{"compound": "Ti6ON", "space_group": "P-31c", "system": "(11-22) surface", "method": "DFT (r2SCAN)", "work function Φ [eV]": 3.94}
{"compound": "(10-11)-oriented Ba1 Cu1 Ge1 surface", "space_group": "P63/mmc", "method": "DFT-PBEsol", "E_surf [J/m²]": 0.79}